Crystal & Symmetry & Case & Theory & Remark & ²⁹Si HFC A$_{xx}$ (principal value of smallest magnitude) [MHz] & ²⁹Si principal hyperfine coupling constant (intermediate in magnitude) [MHz] & ²⁹Si HF tensor principal value A$_{ii}$ (largest in magnitude) [MHz] \\
\hline
4H-SiC & - & V$_{C}$-Cl$_{C}$ complex, 4H polytype, charge +2, spin 1/2, on the quasi-cubic site of C and the quasi-cubic site of C, about C1 symmetry, nucleus: Si with 3 C at 1.87 to 1.91 Å and 1 Si at 2.62 Å, 3.2 Å from the atom with the most spin & HSE & the isotropic part lacks core polarization & -177 & -179 & -253 \\
Si & - & point defect Zr$_{i}$, charge +2, spin 1, about C3v symmetry, nucleus: Si with 4 Si at 2.35 to 2.36 Å, 4.54 Å from the atom with the most spin, mean of 6 alike & HSE & the isotropic part lacks core polarization & -7.01 & -7.05 & -7.73 \\
β-Si$_{3}$N$_{4}$ & - & C$_{Si}$-C$_{Si}$ complex, charge +1, spin 1/2, about Cs symmetry, nucleus: Si with 4 N at 1.71 to 1.77 Å, 3.95 Å from the atom with the most spin, mean of 2 alike & HSE & the isotropic part lacks core polarization & -2.39 & -2.51 & -4.77 \\
alpha-quartz SiO2 & P3221 & P on Si's site next to interstitial F, charge +1, spin 1/2, about C1 symmetry, nucleus: Si with 4 O at 1.59 to 1.68 Å, 1.68 Å from the atom with the most spin & HSE & HSE06, which gave the structure, may spread the hole too far; the isotropic part lacks core polarization & 23.0 & 26.0 & 26.2 \\